First-principles data

PBEsol on HSE06 geometries gives a N-site vacancy paired with Mn substituting for Ga in gallium(III) nitride (charge -1, spin 2, about C1 symmetry, nucleus: Ga with 3 N at 1.96 to 2.00 Å, 2.82 Å from the atom with the most spin) (remark: may be spin-contaminated; the sign means little, as η is near 1) a quadrupole coupling eQVzz/h of ⁶⁹Ga of -12.8 MHz.
r2SCAN on HSE06 geometries gives Tc on Ga's site in beta-Ga2O3 (C2/m) (charge +2, spin 1, on the Ga site with 6 O at a mean 2.00 Å, about C1 symmetry, nucleus: Ga with 4 O at 1.81 to 1.93 Å, 3.4 Å from the atom with the most spin) a quadrupole coupling eQVzz/h of ⁶⁹Ga of 34.8 MHz and a net spin on the atom (in its Voronoi cell) of 0.009 electrons.